Simulation summary

According to r2SCAN with HSE06 band edges, a film of ZrVSi on aluminum nitride (0001) (remark: this method failed its lab check) has a barrier height Φ_Bn of 2.48 eV and a barrier height Φ_Bp of 3.13 eV. At the r2SCAN with hybrid band edges level, the a-Si0.9Lu0.1O1.95/silicon insulator-semiconductor interface (remark: a learned potential made the glass; this method failed its lab check) shows a ΔE_c (barrier for electrons) of 2.852 eV and a ΔE_v (barrier for holes) of 4.941 eV.